P4/nmm LaOCl(001)/P6_3/mmc WSe2(0001) heterostructure by r²SCAN+rVV10 with HSE06 band edges → band offset VBM(LaOCl) − VBM(WSe2) -2.93 eV, band offset CBM(LaOCl) − CBM(WSe2) 1.26 eV
Amm2 BaTiO3(010)/F-43m ZnS(100) heterostructure by r²SCAN+rVV10 with HSE06 band edges → band offset VBM(BaTiO3) − VBM(ZnS) -1.10 eV, band offset CBM(BaTiO3) − CBM(ZnS) -0.986 eV
P6_3/mmc InGaO3(11-20)/P6_3mc InN(11-20) heterostructure by r²SCAN+rVV10 with HSE06 band edges → band offset VBM(InGaO3) − VBM(InN) -1.38 eV, band offset CBM(InGaO3) − CBM(InN) 1.23 eV
Pnma MoO3(100)/Fm-3m CaO(100) heterostructure by r²SCAN+rVV10 with HSE06 band edges → band offset VBM(MoO3) − VBM(CaO) -1.73 eV, band offset CBM(MoO3) − CBM(CaO) -3.84 eV
I4/mmm CaO2(001)/Cmcm CsCuO(100) heterostructure by r²SCAN+rVV10 with HSE06 band edges → band offset VBM(CaO2) − VBM(CsCuO) -2.23 eV, band offset CBM(CaO2) − CBM(CsCuO) 0.695 eV
Fm-3m SnTe(100)/P6_3cm YInO3(10-10) heterostructure by r²SCAN+rVV10 with HSE06 band edges → band offset VBM(SnTe) − VBM(YInO3) 3.34 eV, band offset CBM(SnTe) − CBM(YInO3) 0.0199 eV
Fm-3m MgS(100)/P4_2/mnm SnO2(100) heterostructure by r²SCAN+rVV10 with HSE06 band edges → band offset VBM(MgS) − VBM(SnO2) 2.74 eV, band offset CBM(MgS) − CBM(SnO2) 3.72 eV
P42/nmc ZrO2(001) on P2/c ZnWO4(110) by r²SCAN+rVV10 with HSE06 band edges → band offset VBM(ZrO2) − VBM(ZnWO4) -0.503 eV, band offset CBM(ZrO2) − CBM(ZnWO4) 0.841 eV
R3m BaTiO3(11-20)/Pnnm PtO2(100) heterostructure by r²SCAN+rVV10 with HSE06 band edges → band offset VBM(BaTiO3) − VBM(PtO2) -1.18 eV, band offset CBM(BaTiO3) − CBM(PtO2) 0.370 eV
P-3m1 La2O2S(01-11)/P2_1/c La2SiO5(10-1) heterostructure by r²SCAN+rVV10 with HSE06 band edges → band offset VBM(La2O2S) − VBM(La2SiO5) 1.04 eV, band offset CBM(La2O2S) − CBM(La2SiO5) -1.12 eV
Pn-3m Ag2O(110) on Fm-3m NaBr(110), fit 2 by r²SCAN+rVV10 with HSE06 band edges → band offset VBM(Ag2O) − VBM(NaBr) 1.84 eV, band offset CBM(Ag2O) − CBM(NaBr) -2.47 eV
P4/nmm BiOF(001)/F-43m LiAlSi(100) heterostructure by r²SCAN+rVV10 with HSE06 band edges → band offset VBM(BiOF) − VBM(LiAlSi) -4.08 eV, band offset CBM(BiOF) − CBM(LiAlSi) -0.345 eV
P3_121 Te(10-10)/Pm-3m KHgF3(100) heterostructure by r²SCAN+rVV10 with HSE06 band edges → band offset VBM(Te) − VBM(KHgF3) 1.96 eV, band offset CBM(Te) − CBM(KHgF3) 0.203 eV
I-42d CaGeN2(001)/I-42d ZnGeP2(100) heterostructure by r²SCAN+rVV10 with HSE06 band edges → band offset VBM(CaGeN2) − VBM(ZnGeP2) -1.30 eV, band offset CBM(CaGeN2) − CBM(ZnGeP2) 0.846 eV
P4/nmm CaHI(001)/Pm-3m BaSnO3(100) heterostructure by r²SCAN+rVV10 with HSE06 band edges → band offset VBM(CaHI) − VBM(BaSnO3) -0.671 eV, band offset CBM(CaHI) − CBM(BaSnO3) 0.658 eV
R-3 MnTiO3(01-12)/R-3c CaCO3(10-11) heterostructure, lattice match 2 by r²SCAN+rVV10 with HSE06 band edges → band offset VBM(MnTiO3) − VBM(CaCO3) 1.11 eV, band offset CBM(MnTiO3) − CBM(CaCO3) -2.67 eV